Li2Ni(PO4)F (Pnma)
functional: hybrid DFT (HSE06)
theoretical band gap: 5.40 eV

lithium lead neptunium bromide LiPbNpBr6 (P-31c)
functional: r2SCAN+U
nearest neighbours (Li–Br): 2.78 Å
nearest neighbours (Np–Br): 2.91 Å
nearest neighbours (Pb–Br): 3.05 Å

galenobismutite (PbBi2S4)
functional: r2SCAN+rVV10
bulk over shear modulus: 1.49
longitudinal sound speed: 2.98 km/s
transverse sound speed: 1.77 km/s
mean sound speed: 1.96 km/s
Debye temperature: 200 K
minimum lattice thermal conductivity: 0.42 W/(m K)

Y-Ir-Al compound Y4IrAl12 (Im-3m)
functional: DFT (r2SCAN)
mean Bader charge (Y): 1.39 e
mean Bader charge (Ir): -4.22 e
mean Bader charge (Al): -0.11 e